Simulation summary

Sr3Ir2Ge4 [C2/m, monoclinic]
functional: r2SCAN
elastic constant C44: 27.6 GPa
elastic constant C55: 35.9 GPa
elastic constant C66: 43.5 GPa
elastic constant C15: 9.5 GPa
elastic constant C25: -5.5 GPa
elastic constant C35: -13.0 GPa

Hg3TaSe2F6 [C2/m, monoclinic]
functional: r²SCAN+rVV10
valence band DOS mass: 2.6 m_e
NV (300 K): 1e+20 cm⁻³
E(VB) − E(VB−1) in the spin channel of the valence-band maximum: 2.30 eV

ScOF [Pmmn, orthorhombic]
functional: r²SCAN+rVV10
O NQCC (absolute value): 0.510 MHz
highest ν_NQR(O): 0.137 MHz
Vzz at the F nucleus: 1.71 ×10²¹ V/m²
F quadrupolar asymmetry parameter ηQ: 0.96

Ca3RhO6 [R-3, rhombohedral]
functional: r2SCAN
TC: 37 K
TMF: 50 K
θCW: -58 K
magnon band width: 8.9 meV